compound & symmetry & theory & result \\
\hline
C$_{6}$H$_{18}$Cl$_{2}$N$_{6}$Pt & No. 14 & r2SCAN+rVV10 & average partial charge on platinum by Bader partitioning 0.67 e; average partial charge on carbon by Bader partitioning 0.81 e; average partial charge on nitrogen by Bader partitioning -1.27 e; average partial charge on hydrogen by Bader partitioning 0.18 e; average partial charge on chlorine by Bader partitioning -0.55 e \\
CsMo$_{4}$O$_{4}$(P$_{3}$O$_{10}$)(P$_{2}$O$_{7}$)$_{2}$ & No. 2 & r2SCAN+U & average partial charge on cesium by Bader partitioning 0.94 e; average partial charge on molybdenum by Bader partitioning 2.71 e; average partial charge on phosphorus by Bader partitioning 3.90 e; average partial charge on oxygen by Bader partitioning -1.40 e \\